Computed values

1. reaction Ti(CH3CH(CH3)O)3(CH3C(CH3)O)* → Ti(CH3CH(CH3)O)3* + CH3C(CH3)O* on Si-terminated C49-TiSi2(021) (axes a < c < b): harmonic transition-state theory on RPBE//rev-vdW-DF2 (remark: the barrier may be too low, as DFT didn't follow the whole path) log10 of the forward rate constant in s⁻¹ (200 °C) -6.4, log10 of the forward rate constant in s⁻¹ (300 °C) -3.3, log10 of the forward rate constant in s⁻¹ (400 °C) -1.0
2. COOH(a) → COH(a) + O(a) on the Mo(111) facet: harmonic transition-state theory on optB88-vdW//rev-vdW-DF2 (remark: the same calculation in rev-vdW-DF2 missed its lab check on barriers) log10 of the forward rate constant in s⁻¹ (200 °C) 3.0, log10 of the forward rate constant in s⁻¹ (300 °C) 4.7, log10 of the forward rate constant in s⁻¹ (400 °C) 6.0, log10 of the backward rate constant in s⁻¹ (300 °C, per site at unit coverages) -1.0
3. elementary step Ta(CH3O)3N* → Ta(CH3O)3* + N* over the nitrogen-terminated (10-11) facet of ε-phase TaN: harmonic transition-state theory on rev-vdW-DF2 (remark: this method missed its lab check on barriers; the saddle is mainly another motion than the bond's breaking) log10 of the forward rate constant in s⁻¹ (200 °C) -7.3, log10 of the forward rate constant in s⁻¹ (300 °C) -3.8, log10 of the forward rate constant in s⁻¹ (400 °C) -1.4, log10 of the backward rate constant in s⁻¹ (300 °C, per site at unit coverages) 3.4
4. reaction Rh(CH3C(O)CC(CH3)O)(acac)* → Rh(acac)* + CH3C(O)CC(CH3)O* on Al/Rh-terminated RhAl(110), acac: acetylacetonate: harmonic transition-state theory on optB88-vdW//rev-vdW-DF2 (remark: the same calculation in rev-vdW-DF2 missed its lab check on barriers; the barrier may be too low, as DFT didn't follow the whole path) log10 of the forward rate constant in s⁻¹ (200 °C) 7.7, log10 of the forward rate constant in s⁻¹ (300 °C) 8.7, log10 of the forward rate constant in s⁻¹ (400 °C) 9.5, log10 of the backward rate constant in s⁻¹ (300 °C, per site at unit coverages) 5.5
5. reaction IrH(PF3)3* → IrH(PF3)2* + PF3* on Si-terminated IrSi(011) (axes b < a < c): harmonic transition-state theory on RPBE//rev-vdW-DF2 log10 of the forward rate constant in s⁻¹ (200 °C) 5.0, log10 of the forward rate constant in s⁻¹ (300 °C) 6.5, log10 of the forward rate constant in s⁻¹ (400 °C) 7.6, log10 of the backward rate constant in s⁻¹ (300 °C, per site at unit coverages) -0.8
6. Al(C2H5)F2* → Al(C2H5)F* + F* on Al/Ni-terminated NiAl(110): harmonic transition-state theory on RPBE//rev-vdW-DF2 log10 of the forward rate constant in s⁻¹ (200 °C) 6.3, log10 of the forward rate constant in s⁻¹ (300 °C) 7.5, log10 of the forward rate constant in s⁻¹ (400 °C) 8.4, log10 of the backward rate constant in s⁻¹ (300 °C, per site at unit coverages) 12.0, log10 of the reaction probability per collision from the gas (300 °C) -2.5
7. the reaction cyclo[CH2CH2CH2CH2CH2]* → cyclo[CH2CH2CH2CH2CH]* + H* on N/Ti-terminated TiN(100): harmonic transition-state theory on rev-vdW-DF2 (remark: this method missed its lab check on barriers) log10 of the forward rate constant in s⁻¹ (200 °C) -2.2, log10 of the forward rate constant in s⁻¹ (300 °C) 0.2, log10 of the forward rate constant in s⁻¹ (400 °C) 1.8, log10 of the backward rate constant in s⁻¹ (300 °C, per site at unit coverages) 8.8, log10 of the reaction probability per collision from the gas (300 °C) -12.0
8. I abstraction from adsorbed cyclo[CH(SiI)CHCHCHCH] giving adsorbed cyclo[CH(Si)CHCHCHCH] and adsorbed I on Ni-terminated δ-Ni2Si(100) (b < a < c setting): harmonic transition-state theory on rev-vdW-DF2 (remark: this method missed its lab check on barriers) log10 of the forward rate constant in s⁻¹ (200 °C) 10.8, log10 of the forward rate constant in s⁻¹ (300 °C) 11.0, log10 of the forward rate constant in s⁻¹ (400 °C) 11.2, log10 of the backward rate constant in s⁻¹ (300 °C, per site at unit coverages) 3.6
9. NiI2(ads) → NiI(ads) + I(ads) on Si-terminated NiSi2(111): harmonic transition-state theory on optB88-vdW//rev-vdW-DF2 (remark: the same calculation in rev-vdW-DF2 missed its lab check on barriers) log10 of the forward rate constant in s⁻¹ (200 °C) 10.1, log10 of the forward rate constant in s⁻¹ (300 °C) 10.5, log10 of the forward rate constant in s⁻¹ (400 °C) 10.8, log10 of the backward rate constant in s⁻¹ (300 °C, per site at unit coverages) 7.6
10. reaction Ru(dmpd)* + O* → Ru* + CH3C(CH2)CHC(CH3)CH2O* on Ru(0001), dmpd: 2,4-dimethylpentadienyl: harmonic transition-state theory on RPBE//rev-vdW-DF2 (remark: the saddle is only one stage's, and another may be higher; DFT didn't follow the whole path; the saddle is mainly another motion than the bond's breaking) log10 of the forward rate constant in s⁻¹ (200 °C, per site at unit coverages) -14.6, log10 of the forward rate constant in s⁻¹ (300 °C, per site at unit coverages) -9.9, log10 of the forward rate constant in s⁻¹ (400 °C, per site at unit coverages) -6.6, log10 of the backward rate constant in s⁻¹ (300 °C, per site at unit coverages) 1.0
11. CH3NH* → CH3N* + H* on Co/Si-terminated CoSi2(110): harmonic transition-state theory on rev-vdW-DF2 (remark: this method missed its lab check on barriers) log10 of the forward rate constant in s⁻¹ (200 °C) 3.6, log10 of the forward rate constant in s⁻¹ (300 °C) 5.3, log10 of the forward rate constant in s⁻¹ (400 °C) 6.5, log10 of the backward rate constant in s⁻¹ (300 °C, per site at unit coverages) 4.3
12. reaction RuCl2(CO)3* → RuCl2(CO)2* + CO* on Ru/Si-terminated CsCl-type RuSi(110): harmonic transition-state theory on optB88-vdW//rev-vdW-DF2 (remark: the same calculation in rev-vdW-DF2 missed its lab check on barriers) log10 of the forward rate constant in s⁻¹ (200 °C) 7.8, log10 of the forward rate constant in s⁻¹ (300 °C) 8.7, log10 of the forward rate constant in s⁻¹ (400 °C) 9.3, log10 of the backward rate constant in s⁻¹ (300 °C, per site at unit coverages) 2.2, log10 of the reaction probability per collision from the gas (300 °C) 0.0